Task: estimate the PBEsol result for the half-Heusler NiMnSb(110) surface (4.1 Å film).
Answer: density of states within about 0.2 eV of the Fermi energy 0.625 states/eV per atom, spin polarization ratio near the Fermi energy 66.12 % and maximum spin magnetic moment on a single atom 3.726 μB

Q: What does HSE06 give for a (110)-cut slab of MgScRhPd (about 11 Å thick, with Li for the outermost Mg)?
A: The density of states within about 0.2 eV of the Fermi energy is 0.364 states/eV per atom.

Task: estimate the LDA result for the YAu2(001) surface (space group #139) (4.5 Å film).
Answer: density of states within about 0.2 eV of the Fermi energy 0.672 states/eV per atom

Q: What does HSE06 give for the CaNi4Si6(001) surface (space group #121) (8.4 Å film) (remark: doubtful)?
A: The density of states within about 0.2 eV of the Fermi energy is 0.242 states/eV per atom.

Task: estimate the PBEsol result for a (101)-cut slab of Sc2ZrGa2 (about 12 Å thick (on the ordered crystal's own axes), with Sn for the outermost Ga).
Answer: density of states within about 0.2 eV of the Fermi energy 1.091 states/eV per atom

Task: estimate the LDA result for the (100) surface of WCo2Pt (space group I-4m2) (5.5 Å film).
Answer: density of states within about 0.2 eV of the Fermi energy 1.645 states/eV per atom, spin polarization ratio near the Fermi energy -37.98 % and maximum spin magnetic moment on a single atom 1.421 μB

Q: What does PBEsol give for the (101) surface of Y5Sn3 (space group I4/mcm) (5.4 Å film)?
A: The density of states within about 0.2 eV of the Fermi energy is 1.286 states/eV per atom.

Q: What does r²SCAN+D3(BJ)+SOC give for the Sc3Ir2Cu(110) surface (space group #123) (6.7 Å film)?
A: The density of states within about 0.2 eV of the Fermi energy is 0.618 states/eV per atom.